DFT results

compound; symmetry; system; method; remark; result
Li2RaSiSe4; I-42m, no. 121; -; r²SCAN; -; "density 4.605 g/cm³; mean distance to the nearest neighbour 2.517 Å; lattice constant a 7.003 Å; lattice constant c 8.585 Å; mean distance from the Si site to its 4 nearest neighbours 2.281 Å"
potassium metagallate; P6_3/mmc, no. 194; -; r2SCAN+D3(BJ)-ATM; -; energy of formation -1.96 eV/atom
MnPd5; P-62m, no. 189; +2.25% shear strain between [1-100] and [11-20]; GGA-PBEsol; "not the ground state; doubtful: the differences between the cells may be largely numerical noise or rounding; without LO-TO splitting"; top optical phonon 226 cm-1
Ge2STe; R3m, no. 160; at 4 GPa; r2SCAN0; -; calculated smallest direct gap 1.026 eV